Computed values

TiVO₄ (010) surface (Pc), slab thickness = 13.7 Å / GGA-PBE / density of states within about 0.2 eV of the Fermi level 0.291 states/eV per atom / spin polarisation near the Fermi level 99.76 % / largest spin moment on one atom 1.282 μB
YNi, (001) film, about 11 Å thick, with Al for the outermost Ni / PW91 / density of states within about 0.2 eV of the Fermi level 0.993 states/eV per atom
WReS₃Te (P2₁/m), sheet, thickness of 2 layers / r²SCAN / density of states within about 0.2 eV of the Fermi level 0.417 states/eV per atom
TaSTe (R3m) / PBE+D3(BJ) / density of states within about 0.2 eV of the Fermi level 0.970 states/eV per atom / mean Fermi velocity 2.186 10⁵ m/s